Computed values

Q: What does scalar-relativistic PBE0 give for the isolated neutral Ag–Hg diatomic system (lowest-energy spin-unrestricted solution found) (remark: unlike r2SCAN's)?
A: The net number of unpaired spins (0.5 Å apart) is 3.

Q: What does RPBE give for Rh self-diffusion along the coincidence interface of Rh(111) with β-Si3N4(0001) (25:3 coincidence cell, rotation angle 30°, Si3N4 strained by 2% and 2%) (remark: the same calculation in r2SCAN missed its lab check; an idealized interface)?
A: The migration barrier of the Rh vacancy (along [-101]) is 1.19 eV, the migration barrier of the Rh vacancy (along [1-21]) is 1.19 eV, the migration barrier of the Rh self-interstitial (along [-101]) is 2.01 eV and the migration barrier of the Rh self-interstitial (along [1-21]) is 2.01 eV.